Compound & System & Method & Remark & Result \\
\hline
the reaction chd* → cyclo[CH2CHCHCHCHCH]* + H* on Mo(110) precovered with 10.7 CO per nm² & 1.12 nm² cell, chd: 1,3-cyclohexadiene & rev-vdW-DF2 & this method missed its lab check on clean surfaces' barriers & activation energy (E$_a$) relative to the adsorbed reactant state 0.51 eV \\
reaction Ni(PF$_3$)$_4$* → Ni(PF$_3$)$_3$* + PF$_3$* on Ni/Si-terminated NiSi(111) precovered with 5.2 Cl per nm² & supercell area of 1.54 nm² & r²SCAN+rVV10//rev-vdW-DF2 & the same calculation in rev-vdW-DF2 missed its lab check on clean surfaces' barriers; the barrier may be too high, as the path starts above the reactants' lowest state; the layer rearranges into a higher form than its reference, and a lower one may exist; the search may have missed a lower arrangement of the layer & activation energy (E$_a$) relative to the adsorbed reactant state 1.91 eV; transition-state energy relative to the gas-phase reactant 1.28 eV \\
the reaction NiCp(NO)* → Ni(cyclo[CCHCHCHCH])(NO)* + H* on Ni-terminated δ-Ni2Si(100) (axes b < a < c) precovered with 2.9 N(CH3)2 per nm² & 1.05 nm² cell & RPBE//rev-vdW-DF2 & the layer rearranges into a higher form than its reference, and a lower one may exist; an adsorbate's ring lies on the surface, and has nearly left its metal; the surface itself rearranges & activation energy (E$_a$) relative to the adsorbed reactant state 1.00 eV \\
CH$_3$I* → CH$_3$* + I* on θ-CuAl$_2$(101) (Al/Cu-terminated) & - & r²SCAN+rVV10//rev-vdW-DF2 & the same calculation in rev-vdW-DF2 missed its lab check & activation energy (E$_a$) relative to the adsorbed reactant state 0.58 eV; transition-state energy relative to the gas-phase reactant 0.15 eV \\
NiI* dissociation to Ni* and I* on the Al-terminated NiAl(100) surface & - & rev-vdW-DF2 & this method missed its lab check & activation energy (E$_a$) relative to the adsorbed reactant state 0.29 eV \\
the reaction NH3* → NH2* + H* on Ru(0001) precovered with 3.9 C2H5 per nm² & 1.02 nm² cell & optB88-vdW//rev-vdW-DF2 & the same calculation in rev-vdW-DF2 missed its lab check on clean surfaces' barriers & activation energy (E$_a$) relative to the adsorbed reactant state 1.22 eV; reverse barrier height, E$_b$,rev, from products at infinite separation on the surface 1.43 eV; transition-state energy relative to the gas-phase reactant 0.45 eV; ΔE$_{TS}$ relative to the clean surface (gas-phase reference for both) 0.35 eV \\
reaction CH4* → CH3* + H* on Si-terminated C54-TiSi2(111) precovered with 10.3 CH3 per nm² & supercell area of 1.36 nm² & optB88-vdW//rev-vdW-DF2 & the same calculation in rev-vdW-DF2 missed its lab check on clean surfaces' barriers; the surface itself rearranges; the layer rearranges into a lower form than its reference; the layer has a lower arrangement that the search missed; the barrier may be too high, as the path starts above the reactants' lowest state; counts from the reactant's rearranged layer; the top may be too high, as its layer is in a higher form than the reactant's; may include a further rebuilding of the surface & activation energy (E$_a$) relative to the adsorbed reactant state 3.09 eV \\
C$_6$H$_6$* dissociation to cyclo[CCHCHCHCHCH]* and H* over Ir(100) & - & r²SCAN+rVV10//rev-vdW-DF2 & the same calculation in rev-vdW-DF2 missed its lab check & activation energy (E$_a$) relative to the adsorbed reactant state 1.35 eV; transition-state energy relative to the gas-phase reactant -2.22 eV \\